Simulation summary

Formula & System & Method & Remark & Decadic logarithm of the rate coefficient in s⁻¹ for reaction out of the adsorbed state at 250 °C \\
\hline
amorphous HfO$_2$ with 6.7 OH/nm² & reaction HfCl4 → HfCl3* + Cl* at a full inhibitor layer of 1,2-ethanedithiol (bound by ethanedithiol + OH* → C2H5S2* + H2O; 3.3 per nm²), less one molecule per cell,, in-plane cell area 1.19 nm², pressure of the gas 10 Pa & transition-state theory on optB88-vdW//r2SCAN+rVV10 & not checked against measurements; from a constrained structure, not a true saddle; one patch of a glass that a learned potential made; the inhibitors move aside, over an unknown barrier; the top may be a constrained point on the way into the layer; with estimated vibrations & 8.5 \\